Calculated properties

KNaCdSnS4 (space group I-4) by SCAN+rVV10 (remark: doubtful: the cell and its end members may not have kept one structure) -> energy of mixing from K2CdSnS4 and Na2CdSnS4 in the I-4 structure -20.56 meV/atom